Calculated properties

formula  space group  system  method  result  measured
disilver telluride  F-43m  -  PBE  unit-cell edge length a 6.636 angstrom; ρ 7.804 g/cm^3; average nearest-neighbor distance 2.873 angstrom; minimum first-shell distance around Ag 2.873 angstrom; maximum first-shell Ag–neighbour separation r_max 2.873 angstrom  Ag2Te (orthorhombic): density 8.4 g/cm³ (298 K)
wurtzite aluminium nitride  -  under biaxial strain of -1.5% in the (11-20) plane  PBE  unit-cell edge length a 3.101 angstrom; lattice parameter c 4.941 angstrom; ρ 3.267 g/cm^3; average nearest-neighbor distance 1.886 angstrom; minimum first-shell distance around Al 1.886 angstrom; maximum first-shell Al–neighbour separation r_max 1.898 angstrom  AlN (hexagonal, P63mc): a = 3.111, c = 4.974 Å (ceramic, after sintering at 4.95 GPa and 1700 C, X-ray diffraction); unstrained AlN (hexagonal, P63mc): density 3.255 g/cm³ (298 K)